{"compound": "MgGa12Al6", "space_group": "No. 166", "method": "DFT-r2SCAN", "colour CIELAB (L*)": 94, "colour CIELAB (a*)": 0.00, "colour CIELAB (b*)": 1, "colour CIELAB (C*)": 1}